Simulation summary

| crystal | space group | system | method | remark | result |
|---|---|---|---|---|---|
| barium bismuth phosphide Ba6BiP3 | P21/m | p-type transport | r2SCAN + spin-orbit coupling | The undoped crystal's own electrons and holes change the coefficient by 10 μV/K or more up to 10¹⁸ per cm³ at 600 K and up to 10¹⁹ at 900 K, and the second set's often at heavier doping and lower temperature too. Those values hang on the gap, and on giving electrons and holes the same relaxation time. r2SCAN usually makes a gap too narrow. HSE06 gives these bands a gap of 0.78 eV | Seebeck coefficient α for a doping density of 1e+18/cm³ at 600 K 470 uV/K; Seebeck coefficient α for a doping density of 1e+19/cm³ at 600 K 374 uV/K; Seebeck coefficient α for a doping density of 1e+20/cm³ at 600 K 184 uV/K; Seebeck coefficient α for a doping density of 1e+21/cm³ at 600 K 15 uV/K |
| yttrium gallium oxide YGaO3 | C2/c | free carriers (electrons) | HSE06 + spin-orbit coupling | - | Seebeck coefficient α for a doping density of 1e+18/cm³ at 600 K -472 uV/K; Seebeck coefficient α for a doping density of 1e+19/cm³ at 600 K -277 uV/K; Seebeck coefficient α for a doping density of 1e+20/cm³ at 600 K -109 uV/K |
| calcite-type GaBO3 | - | free carriers (electrons) | r2SCAN + spin-orbit coupling | - | Seebeck coefficient α for a doping density of 1e+18/cm³ at 600 K -531 uV/K; Seebeck coefficient α for a doping density of 1e+19/cm³ at 600 K -334 uV/K; Seebeck coefficient α for a doping density of 1e+20/cm³ at 600 K -153 uV/K; Seebeck coefficient α for a doping density of 1e+21/cm³ at 600 K -42 uV/K |
| Ca4BiAsO | I4mm | free carriers (electrons) | r2SCAN + spin-orbit coupling | - | Seebeck coefficient α for a doping density of 1e+18/cm³ at 600 K -462 uV/K; Seebeck coefficient α for a doping density of 1e+19/cm³ at 600 K -269 uV/K; Seebeck coefficient α for a doping density of 1e+20/cm³ at 600 K -115 uV/K; Seebeck coefficient α for a doping density of 1e+21/cm³ at 600 K -58 uV/K |
| ZnGeAsP | I212121 | free carriers (electrons) | HSE06 + spin-orbit coupling | - | Seebeck coefficient α for a doping density of 1e+18/cm³ at 600 K -615 uV/K; Seebeck coefficient α for a doping density of 1e+19/cm³ at 600 K -418 uV/K; Seebeck coefficient α for a doping density of 1e+20/cm³ at 600 K -234 uV/K; Seebeck coefficient α for a doping density of 1e+21/cm³ at 600 K -94 uV/K |
| barium zinc sulfide Ba2ZnS3 | Pnma | free carriers (electrons) | r2SCAN + spin-orbit coupling | - | Seebeck coefficient α for a doping density of 1e+18/cm³ at 600 K -536 uV/K; Seebeck coefficient α for a doping density of 1e+19/cm³ at 600 K -339 uV/K; Seebeck coefficient α for a doping density of 1e+20/cm³ at 600 K -158 uV/K; Seebeck coefficient α for a doping density of 1e+21/cm³ at 600 K -52 uV/K |
| yttrium palladium silicide Y3Pd2Si3 | Cmcm | p-type transport | r2SCAN + spin-orbit coupling | The undoped crystal's own electrons and holes change the coefficient by 10 μV/K or more up to 10²¹ per cm³ at 300 K, up to 10²¹ at 600 K and up to 10²¹ at 900 K, and the second set's often at heavier doping and lower temperature too. Those values hang on the overlap, and on giving electrons and holes the same relaxation time. HSE06 gives these bands no gap | Seebeck coefficient α for a doping density of 1e+18/cm³ at 600 K 9 uV/K; Seebeck coefficient α for a doping density of 1e+19/cm³ at 600 K 9 uV/K; Seebeck coefficient α for a doping density of 1e+20/cm³ at 600 K 9 uV/K; Seebeck coefficient α for a doping density of 1e+21/cm³ at 600 K 10 uV/K |
| lutetium molybdenum oxide Lu2MoO6 | C2/c | free carriers (electrons) | HSE06 + spin-orbit coupling | The electrons are so heavy that they may hop rather than move in bands, which the calculation assumes | Seebeck coefficient α for a doping density of 1e+18/cm³ at 600 K -745 uV/K; Seebeck coefficient α for a doping density of 1e+19/cm³ at 600 K -547 uV/K; Seebeck coefficient α for a doping density of 1e+20/cm³ at 600 K -348 uV/K; Seebeck coefficient α for a doping density of 1e+21/cm³ at 600 K -151 uV/K |
| BiInS2 | R-3m | electrons | r2SCAN + spin-orbit coupling | The undoped crystal's own electrons and holes change the coefficient by 10 μV/K or more up to 10²¹ per cm³ at 300 K, up to 10²¹ at 600 K and up to 10²¹ at 900 K, and the second set's often at heavier doping and lower temperature too. Those values hang on the overlap, and on giving electrons and holes the same relaxation time. r2SCAN can close a real gap. HSE06 gives these bands no gap | Seebeck coefficient α for a doping density of 1e+18/cm³ at 600 K -3 uV/K; Seebeck coefficient α for a doping density of 1e+19/cm³ at 600 K -3 uV/K; Seebeck coefficient α for a doping density of 1e+20/cm³ at 600 K -3 uV/K; Seebeck coefficient α for a doping density of 1e+21/cm³ at 600 K -3 uV/K |
| Zn3Se2S | Cc | free carriers (electrons) | r2SCAN + spin-orbit coupling | - | Seebeck coefficient α for a doping density of 1e+18/cm³ at 600 K -342 uV/K; Seebeck coefficient α for a doping density of 1e+19/cm³ at 600 K -160 uV/K; Seebeck coefficient α for a doping density of 1e+20/cm³ at 600 K -49 uV/K |
| Pt2Sc2O7 | Fd-3m | holes | r2SCAN + spin-orbit coupling | - | Seebeck coefficient α for a doping density of 1e+18/cm³ at 600 K 811 uV/K; Seebeck coefficient α for a doping density of 1e+19/cm³ at 600 K 613 uV/K; Seebeck coefficient α for a doping density of 1e+20/cm³ at 600 K 414 uV/K; Seebeck coefficient α for a doping density of 1e+21/cm³ at 600 K 216 uV/K |
| copper niobium oxide CuNb13O33 | C2/m | p-type transport | HSE06 + spin-orbit coupling | The holes are so heavy that they may hop rather than move in bands, which the calculation assumes | Seebeck coefficient α for a doping density of 1e+18/cm³ at 600 K 656 uV/K; Seebeck coefficient α for a doping density of 1e+19/cm³ at 600 K 457 uV/K; Seebeck coefficient α for a doping density of 1e+20/cm³ at 600 K 256 uV/K; Seebeck coefficient α for a doping density of 1e+21/cm³ at 600 K 33 uV/K |
| yttrium zinc fluoride YZnF5 | C2/c | p-type transport | HSE06 + spin-orbit coupling | - | Seebeck coefficient α for a doping density of 1e+18/cm³ at 600 K 732 uV/K; Seebeck coefficient α for a doping density of 1e+19/cm³ at 600 K 533 uV/K; Seebeck coefficient α for a doping density of 1e+20/cm³ at 600 K 335 uV/K; Seebeck coefficient α for a doping density of 1e+21/cm³ at 600 K 138 uV/K |
| BaPt(SO4)2 | C2/m | p-type transport | HSE06 + spin-orbit coupling | The holes are so heavy that they may hop rather than move in bands, which the calculation assumes | Seebeck coefficient α for a doping density of 1e+18/cm³ at 600 K 781 uV/K; Seebeck coefficient α for a doping density of 1e+19/cm³ at 600 K 582 uV/K; Seebeck coefficient α for a doping density of 1e+20/cm³ at 600 K 383 uV/K; Seebeck coefficient α for a doping density of 1e+21/cm³ at 600 K 179 uV/K |
| Ag2HgGeS4 | I-42m | free carriers (electrons) | r2SCAN + spin-orbit coupling | The undoped crystal's own electrons and holes change the coefficient by 10 μV/K or more up to 10¹⁸ per cm³ at 900 K, and the second set's often at heavier doping and lower temperature too. Those values hang on the gap, and on giving electrons and holes the same relaxation time. r2SCAN usually makes a gap too narrow. HSE06 gives these bands a gap of 1.22 eV | Seebeck coefficient α for a doping density of 1e+18/cm³ at 600 K -317 uV/K; Seebeck coefficient α for a doping density of 1e+19/cm³ at 600 K -150 uV/K; Seebeck coefficient α for a doping density of 1e+20/cm³ at 600 K -53 uV/K |
| yttrium bismuth sulfide YBiS3 | P21/m | free carriers (electrons) | r2SCAN + spin-orbit coupling | - | Seebeck coefficient α for a doping density of 1e+18/cm³ at 600 K -669 uV/K; Seebeck coefficient α for a doping density of 1e+19/cm³ at 600 K -471 uV/K; Seebeck coefficient α for a doping density of 1e+20/cm³ at 600 K -275 uV/K; Seebeck coefficient α for a doping density of 1e+21/cm³ at 600 K -93 uV/K |